Task: estimate the PBE result for a Si5C(11-20) slab [No. 156] (3.6 Å film).
Answer: surface energy per unit area 0.68 J m⁻²